Calculated properties

compound & space group & system & lab value & method & remark & result \\
\hline
VMn$_{2}$Al & Fm$\bar{3}$m, no. 225 & - & ordered moment 1.5 μB (L21, for Mn, 298 K, neutron powder diffraction) & LDA & doubtful & density of states within about 0.4 eV of the Fermi energy 0.863 states/eV per atom; spin polarization near the Fermi level -66.07 %; maximum local spin moment 1.450 μB \\
ordered Na$_{0.5}$Li$_{0.5}$Nb$_{2}$O$_{5}$ & C2/m, no. 12 & - & - & r2SCAN & - & density of states within about 0.4 eV of the Fermi energy 0.185 states/eV per atom \\
Ti$_{2}$Nb$_{2}$CN$_{3}$ & Pmmm, no. 47 & - & - & PBEsol & - & density of states within about 0.4 eV of the Fermi energy 0.412 states/eV per atom \\
WMoAl10 & P312 & Cd substituting for Al (site 2 of 5), 1 in 30 & - & r2SCAN & - & density of states within about 0.4 eV of the Fermi energy 0.204 states/eV per atom \\